First-principles data

| Formula | Case | Functional | Remark | +1/0 trap level above the In0.5Ga0.5As valence band edge [eV] |
|---|---|---|---|---|
| a regular As-As bond with added 2 H near the interface of Al2O3 on As-terminated In0.5Ga0.5As(001) | 1.2 Å into the In0.5Ga0.5As from interface 1, the upper As-terminated (001) face of In0.5Ga0.5As against Al2O3 | r2SCAN meta-GGA | one site in one model; one charge is only metastable; the same calculation in HSE06 missed its lab check | -0.21 |